ordered Mg0.5Zn0.5Se in Cm, +1.6% biaxial strain in the (100) plane by LAK => electron band mass 0.19 m0
K2SbNbO6 in Pmm2 by LAK => electron band mass 0.27 m0